Calculated properties

## rhombohedral Sb$_4$Te$_3$ (R$\bar{3}$m, rhombohedral)
LDA results
bulk modulus: 46 GPa

## MoPd7 (Fm-3m)
r2SCAN results
bulk modulus: 197 GPa

## trigonal CdHfN$_2$ (P3m1, trigonal)
r2SCAN results
bulk modulus: 181 GPa

## wurtzite LiBr
r2SCAN results
bulk modulus: 21 GPa
lab value: LiBr (NaCl structure, Fm-3m): bulk modulus = 23.8 GPa (298 K, adiabatic)

## hexagonal Ni$_7$SbAs$_2$ (P6$_3$cm, hexagonal)
r2SCAN+rVV10 results
bulk modulus: 169 GPa

## rhombohedral LaGdO$_2$ (R$\bar{3}$m, rhombohedral)
r2SCAN results
bulk modulus: 123 GPa

## cubic RuSe$_2$ (Pa$\bar{3}$, cubic)
r2SCAN results
bulk modulus: 149 GPa

## orthorhombic TiNb$_3$C$_4$ (Cmmm, orthorhombic)
r2SCAN results
bulk modulus: 301 GPa

## monoclinic PbCuAsO$_4$ (P2/c, monoclinic)
r2SCAN+U+rVV10 results
bulk modulus: 48 GPa

## tetragonal NbMnPd$_6$ (P4/mmm, tetragonal)
r2SCAN results
bulk modulus: 178 GPa

## cubic Ta$_2$WRe (Fm$\bar{3}$m, cubic)
r2SCAN results
bulk modulus: 280 GPa

## orthorhombic YMo$_2$Co$_{10}$ (Immm, orthorhombic)
r2SCAN results
bulk modulus: 178 GPa